DFT results

- ferroelectric orthorhombic hafnium oxide, Sc_Hf–F_O pair, charge +1, spin 1/2, on the O site with 3 Hf at a mean 2.10 Å, about C1 symmetry, nucleus: Hf with 7 O at 2.03 to 2.24 Å, 2.24 Å from the atom with the most spin: DD-PBE0 on HSE06 geometries (remark: a lower, rearranged state exists; the electron may be partly the host's own) ∫(ρ↑ − ρ↓) dV over the atom's Voronoi cell -0.012 electrons
- c-silicon, Be_i, charge +1, spin 1/2, about D3d symmetry, nucleus: Si with 4 Si at 2.35 to 2.36 Å, 3.56 Å from the atom with the most spin, mean of 2 alike: HSE06 hybrid DFT ∫(ρ↑ − ρ↓) dV over the atom's Voronoi cell 0.012 electrons, s contribution to the site's PAW-sphere spin magnetisation 0.005 electrons, l = 1 component of the spin population in the atom's PAW sphere -0.001 electrons, integrated d spin density inside the atomic PAW sphere 0.001 electrons
- 4H-silicon carbide, C_i–Ti_Si pair, 4H polytype, charge +1, spin 1/2, on the quasi-cubic site of Si, about Cs symmetry, nucleus: Si with 4 C at 1.86 to 1.93 Å, 4.54 Å from the atom with the most spin: DD-PBE0 on HSE06 geometries (remark: this charge is never the stable one) ∫(ρ↑ − ρ↓) dV over the atom's Voronoi cell 0.020 electrons